compound  space group  system  theory  remark  vacuum work function [eV]  measured
TiMoAl6  C2/m  (010) surface, 3.8 Å film  DFT (LDA)  -  4.33  -
Pd2PtCo3O6  C2/m  (100) surface, 14.7 Å film  DFT (PBEsol)  -  4.90  -
CrWSi4(110)  No. 12  11.6 Å thin film  DFT (PBE)  doubtful  4.97  -
VIrO4  Cmmm  (100) surface, 9.4 Å film  DFT (LDA)  -  6.21  -
MoW2Si6(001)  No. 21  13.2 Å thin film  DFT (PBE)  -  4.39  -
fcc Ag(001)  -  6.2 Å thin film  DFT (PBE)  -  4.25  work function = 4.64 eV (fcc, single crystal, (001) face)
L10 CuNi(110)  -  14.0 Å thin film  DFT (LDA)  -  5.25  -
CoSi2  -  slab model of the (111) surface, approximately 9 Å thick  DFT (r2SCAN)  -  5.28  -
Al3CuLa(100)  No. 107  6.5 Å thin film  PBE+D3(BJ)  -  3.76  -
Cu3Ni(110)  No. 47  4.1 Å thin film  DFT (PBE)  -  4.86  -
Sn2Ni3Cu(001)  No. 71  6.4 Å thin film  DFT (PBE)  -  4.39  -
Au2Ag  P-3m1  (0001) surface, 7.0 Å film  DFT (PBEsol)  doubtful  5.13  -